DFT results

HSE gives Mg$_{6}$In$_{2}$C (P4/mmm, no. 123) a calculated E$_{g}$ of 0.0 eV.

HSE predicts that CsPbTlCl6 (P312) (-1% biaxial strain in the (11-20) plane) has a calculated E$_{g}$ of 3.0 eV.

revPBE0+SOC predicts that MgHfF$_{6}$ (R$\bar{3}$, no. 148) has a calculated E$_{g}$ of 10.6 eV.

HSE predicts that KNaCdS2 (I-4m2) has a calculated E$_{g}$ of 2.4 eV.

HSE gives NbPd3Zn2 (P4/mmm) a calculated E$_{g}$ of 0.0 eV.

HSE predicts that BaAu$_{4}$Sb (F$\bar{4}$3m, no. 216) has a calculated E$_{g}$ of 0.0 eV.

AM05 gives NbCo2Cu (Fm-3m) (+1.5% biaxial strain in the (001) plane, other dimensions held) a calculated E$_{g}$ of 0.0 eV.

GW (G₀W₀@PBEsol) gives RbCuTe (P-6m2) a calculated E$_{g}$ of 1.3 eV.